compound & symmetry & case & theory & remark & result \\
\hline
amorphous In-Ga oxide (In:Ga = 1:5) & - & O atom (neighbours Ga at 1.85 Å (which has 4 O), Ga at 1.87 Å (5 O), Ga at 1.93 Å (5 O)), defect-free, quenched sample 3 & LAK ΔSCF on r²SCAN geometries & not checked against measurements; a learned potential made the glass & ΔEB(O 1s) with respect to the pristine-film O average 0.09 eV \\
paraguanajuatite (bismuth selenide) & - & Al-for-Bi substitution & HSE & a further charge may be stable; this method missed its lab check & single stable charge state of the dopant 0.00 e \\
ferroelectric orthorhombic HfO₂ & - & W(Hf) center, net spin moment: 2 μB for charge -2, 1 μB for charge -3 & DD-r²SCAN & one charge is never the lowest (negative U) & (3−/2−) level relative to the valence band maximum 5.65 eV; (3−/2−) level's depth below the conduction band minimum 1.22 eV \\
Ru₂Al₃ intermetallic & No. 139 & vanadium substituting for Ru & r²SCAN & not checked against measurements & V impurity formation energy, referenced to bulk V and bulk Ru 1.38 eV \\
bare (110) surface of RuAl & - & ordered monolayer of the thiol C18H38S (R-SH → RS* + ½ H2, R = octadecyl), surface density 3.19 molecules per nm², 2 in each cell & BEEF-vdW on rev-vdW-DF2 geometries & this kind of calculation missed its lab check; r2SCAN+rVV10's magnetism here may be an artefact; such changes were mostly too negative & work function change upon coating -0.94 eV \\
rocksalt MgO/ZnO (110) superlattice & - & 2 and 1 cation planes in turn, stress-free, space group Immm & DD-PBE0 on r²SCAN+rVV10 geometries & not checked against measurements & calculated electronic band gap 5.7 eV \\
atomic H adsorbed on Co/Si-terminated CoSi(100) precovered with 2.6 acac per nm² & - & 1.56 nm² cell, acac: acetylacetonate & rev-vdW-DF2 & - & Bader net charge Q_ads -0.25 e; adsorption-induced work function change -0.01 eV; ω_max of the adsorbate (harmonic) 1392 1/cm \\
the reaction SiH2Cl2* → SiH2Cl* + Cl* on Ru/Si-terminated CsCl-type RuSi(110) precovered with 6.2 CO per nm² & - & 0.97 nm² cell & r²SCAN+rVV10//rev-vdW-DF2 & not checked against measurements; the surface itself rearranges & surface reaction energy ΔE, each adsorbate in its own cell 0.02 eV \\